formula & space group & case & functional & magnetization M [Bohr magnetons per atom] \\
\hline
CrGa2Sb2 & Ibam & (010) facet, 17.5 Å thick layer & optB86b-vdW & 0.39 \\
Li2MnTeO6 & C2 & (100) facet, 9.5 Å thick layer & HISS & 0.30 \\
HfCoNiIn & F-43m & - & DFT (r2SCAN) & 0.49 \\
BaSr2CrF8 & P-1 & (110) surface, 7.1 Å film & HISS & 0.33 \\